Computed values

[HSE06-D3(BJ)//r2SCAN+rVV10] hydrogen-passivated Si0.5Ge0.5(100)-2×1 surface with a single H bonded to every dimer atom, etch step (*Ge)(*Si)Si(OH)2 + H2O(g) + H2O(g) → (*Si)Si(OH)3 + *GeH + H2O(g) (H2O breaking the Si-Ge back bond, with a second H2O as the proton's relay; once the site has reacted with 1 H2O), at the Si (initially O 1.64/1.65 Å, Si 2.36 Å, Ge 2.40 Å) where the 2.40 Å bond breaks, 1.22 nm² cell area (remark: r2SCAN+rVV10 missed its lab check on barriers; one random arrangement of the alloy): E(TS) − E(adsorbed reactants) = 1.35 eV, energy of the transition state with respect to the infinitely separated reactants = 0.31 eV, backward activation energy E_a,b (adsorbed products as reference) = 1.14 eV
[HSE06-D3(BJ)//r2SCAN+rVV10] clean strained-Si (001) surface (2×1, +3.0% in-plane strain), reaction In (adatom) + Si (top layer) → In (top layer) + Si (adatom) (an adatom's exchange into the top layer), in-plane supercell area 2.51 nm² (remark: not checked against measurements; a bare dimer is flat rather than buckled in some state; a structure isn't fully relaxed; its electronic state is in doubt; on this stretched face a flat dimer may be lower): E_act = 1.65 eV, reverse activation energy = 0.84 eV
[r2SCAN+rVV10] AlN(10-10) with all top-layer Al and N atoms singly terminated by OH and H, respectively, etch step *Al + *OH + HCl(g) + H2O(g) → *Al-Cl + H2O(g) + H2O(g) (HCl turning OH into H2O, with H2O as the proton's relay), A_cell = 0.93 nm² (remark: not checked against measurements; a higher saddle may lie on the way; the saddle covers only a later part of the step; the surface is metastable, as it has a lower form): E_TS − E_intermediate = 0.66 eV, energy of the transition state with respect to the infinitely separated reactants = -0.74 eV, overall energy barrier (largest increase from any state to a subsequent one, including desorption) = 1.23 eV
[ωB97M-V//r2SCAN+rVV10] silanol-terminated SiO2(101) in the α-cristobalite structure, α_OH = 4.9 OH/nm² (single silanols only), reaction O-Mn(EtCp)* + H2O + H2O → O-Mn(OH)* + EtCpH + H2O (co-reactant's ligand exchange; following O-H* + Mn(EtCp)2 → O-Mn(EtCp)* + EtCpH; the grafted Mn is bonded to one O and one OH of the surface), in-plane supercell area 1.63 nm² (remark: r2SCAN+rVV10 missed its lab check on barriers): surface reaction barrier from the adsorbed reactant, E_act = 1.33 eV, E_TS − E(separated reactants) = -0.35 eV, energy barrier of the reverse surface reaction, from adsorbed products = 1.11 eV, overall energy barrier including desorption (largest rise from any state to a later one) = 1.99 eV